Compound, Symmetry, Case, Theory, Remark, Substitution energy [eV]
Mg4ScSe5, I4/mmm, "Cd substitutional on Mg (site 2 of 2), 1 out of 20", PBEsol, -, 1.55
Hf5Si3, P-31m, "Ba substituting for Hf (15-fold site), 1 in 30", vdW-DF-cx, doubtful: it includes the strain energy of another functional's geometry, 3.48